Ge2In2STe4 (space group Cm) was studied in MS2 (remark: doubtful: it includes the strain energy of another functional's geometry), where its formation enthalpy equals -0.1 eV atom⁻¹.
Within LDA, Li₂BiF₅ (space group I4/m, #87) (remark: doubtful: the cell may not be fully relaxed) is found to have a frequency of the lowest Γ-point optical mode (negative values denote imaginary frequencies) of -115.3 cm^-1.
Within PBEsol, In2GaAlAs4 (space group I-4) is found to have a formation enthalpy of -0.3 eV atom⁻¹.
hexagonal perovskite rubidium nickel chloride (biaxial ε∥ = -0.75%, (0001) plane) was studied in r2SCAN (remark: doubtful), where its directionally averaged hole effective mass (harmonic mean) equals 1.394 m_0.
Within PBE, Hf₃Zr₂N₅ (space group R3̄m, #166) is found to have a N(E) within ~0.2 eV of EF of 0.335 states/eV per atom.
ScB₃N₄ (space group P6̄m2, #187) (constrained to the AlB₃N₄ lattice) was studied in PBE+D3(BJ) (remark: doubtful), where its N(E) within ~0.2 eV of EF equals 0.202 states/eV per atom.
Mg₂STe (space group P3m1, #156) was studied in PBEsol, where its formation enthalpy equals -1.1 eV atom⁻¹.
In₄GaB₃N₈ (space group P3m1, #156) was studied in PET-OMAD-S (machine-learned potential), where its frequency of the lowest Γ-point optical mode (negative values denote imaginary frequencies) equals -177.5 cm^-1.
A nanosheet of CdSn₃O₄ (constrained to the MgSn₃O₄ lattice) was studied in HSE06@PBE (remark: doubtful), where its conduction band minimum below the vacuum level equals 3.9 eV.
Within PBEsol, BiTaO4 (space group Cmmm) (started as Cmmm) is found to have an a-axis lattice constant of 7.198 angstrom, a b-axis lattice constant of 7.305 angstrom, a unit-cell edge length c of 3.218 angstrom, a volumetric mass density of 8.910 g cm⁻³, a mean distance to the closest neighbouring atom of 2.041 angstrom and a minimum nearest-neighbour distance for Bi of 2.306 angstrom. Experiment gives BiTaO4 (phase not stated) a density of 9.149 g/cm³ (from XRD lattice parameters).
rock-salt silver(I) fluoride (space group Fm3̄m, #225) was studied in PBE+D4 (remark: doubtful), where its N(E) within ~0.2 eV of EF equals 0.166 states/eV per atom.
Ni₃Sn₄ (space group C2/m, #12) (biaxial ε∥ = -1%, (100) plane) was studied in PBEsol, where its longest Ni–X distance (X = first-shell neighbor) equals 2.753 angstrom and its εzz (z normal to the (100) plane) equals 0.993 %.